1. CH on F-precovered Ru(0001) (7.9 F/nm²), 1.02 nm² cell: rev-vdW-DF2 d_min(C–Ru), adsorbate C to surface Ru 1.99 Å, d(C–H) in the adsorbate 1.11 Å